Calculated properties

TiSi2 (titanium disilicide) (space group Cmcm, #63), manganese diffusion via vacancies, on the Ti site, paired with a V_Ti, axes a < c < b; optB86b-vdW on r2SCAN geometries (remark: not checked against measurements; an upper bound; activation energies built on it missed their lab check); migration barrier E_m (∥ [100]): 4.27 eV; upper-bound migration barrier for diffusion in the (010) plane: 4.77 eV; upper bound on the migration barrier for three-dimensional diffusion: 6.46 eV; highest saddle-point energy for solute jumps, relative to the most stable solute–vacancy pair: 3.17 eV
Mo5 cluster adsorbed on the clean (-111) surface of monoclinic ZrO2; r2SCAN+rVV10 (remark: this method missed its lab check; reactions weren't searched for, so a lower one may exist); relative energy of the surface-bond-cleaving geometry versus the lowest-lying intact geometry: 0.04 eV
clean Mo(110), surface Mo atom (bonded to 10 Mo, and to 2 C and Ru of the adsorbate; 0.1 Å above the adsorbate-free surface's top heavy atom) beside intact adsorbed Ru(EtCp)2, adsorbed at a surface density of 0.89 × 10¹⁴ per cm²; RPBE ΔSCF on r2SCAN+rVV10 geometries (remark: its lab check passed, but had no case like this; partly dissociated, with a bond stretched by over 18%); binding energy of the Mo 3d5/2 photoemission line (zero at the Fermi level, calibrated using one measured line): 228.11 eV; Mo 3d5/2 core-level shift with respect to the substrate line: 0.21 eV
HfZrO4 (hafnium zirconate) (space group Pc, #7), (W_Hf–v_O) defect complex, polar orthorhombic phase, Hf and Zr in alternate (001) planes, charge -1, spin 1/2, on the O site with 1 Hf and 2 Zr at a mean 2.11 Å, about C1 symmetry, nucleus: Zr with 6 O at 2.02 to 2.27 Å, 3.1 Å from the atom with the most spin; DD-PBE0 on HSE06 geometries (remark: not checked against measurements; this charge is never the stable one; the ground state is unsure; the sign means little, as η is near 1); e²qQ/h (⁹¹Zr): -23.6 MHz
AlN (aluminium nitride), (O_N–Zr_Al) defect complex, charge -1, spin 1/2, about Cs symmetry, nucleus: O with 3 Al at 1.78 to 1.96 Å and 1 Zr at 2.11 Å, part of the defect, 2.11 Å from the atom with the most spin; r2SCAN on HSE06 geometries (remark: in a test radical the isotropic part was over 25% off the all-electron value); isotropic ¹⁷O HFCC: 5.91 MHz; axial component of the ¹⁷O hyperfine tensor, (A∥ − A_iso)/2: -1.94 MHz
a-SiO2 on a-InGaZnO4 (model 2), Ga atom (bonded to 3 O at 1.82 to 1.96 Å and 1 N at 1.91 Å; bonded to the added N; 4.1 Å into the amorphous InGaZnO4 from the interface) at an O vacancy with added N (charge +1; 2.2 Å into the amorphous InGaZnO4 from the interface) in a stack; HSE06 ΔSCF (remark: atoms' shifts narrowly missed their lab check; one small model of the interface; includes a wider rearrangement of the stack; atoms move off their sites); change in the same atom's Ga 2p binding energy on introducing the defect: 0.43 eV
amorphous In-Ga-Zn-O (In:Ga:Zn = 1:3:6), Zn atom (bonded to 4 O; 3.92 Å from the defect) at an O vacancy with one H 2.5 Å away (charge -1; as H on metal; the missing O was bonded to 1 Ga and 2 Zn; the metals nearest to the vacant site are Zn at 1.3 Å, Ga at 1.7 Å, Ga at 2.8 Å, Zn at 2.9 Å and Zn at 3.4 Å); HSE06 on r2SCAN geometries (remark: such values missed their lab check; a learned potential made the glass; metals trap two of the electrons, and in HSE06 such forms are almost never as stable as charge +1); ⁶⁷Zn quadrupole coupling constant (C_Q): -19.0 MHz
amorphous In-Ga-Zn-O (In:Ga:Zn = 2:1:3), Zn atom (bonded to 4 O; 3.17 Å from the defect) at an O vacancy with one H 2.6 Å away (charge -1; as H on metal; the missing O was bonded to 3 In and 1 Zn; the metals nearest to the vacant site are In at 1.8 Å, Zn at 2.3 Å, In at 2.3 Å, In at 2.6 Å and Zn at 2.8 Å); r2SCAN meta-GGA (remark: such values missed their lab check; a learned potential made the glass; it may ionize in a larger cell; metals trap two of the electrons, and in HSE06 such forms are almost never as stable as charge +1); ⁶⁷Zn quadrupole coupling constant (C_Q): 23.9 MHz; asymmetry parameter of the nuclear quadrupole interaction: 0.83